## rhombohedral Zn12Cu3Ca2Li2 [R-3m]
r²SCAN results
average volume per atom: 15 Å³/atom

## Sc2ZrN2Se [P-3m1], (01-13) surface
r²SCAN results
surface energy γ: 1.1 J m-2